SnAs₂ (Pnnm, #58), (101) slab | r2SCAN | surface energy γ 0.35 J/m2
filled skutterudite BaFe₄P₁₂ | r2SCAN | mass density 4.96 g/cm^3 | energy relative to the most stable decomposition products 83 meV/atom | atomization energy per atom 4.04 eV atom⁻¹ | Fermi-level density of states 0.28 per eV per atom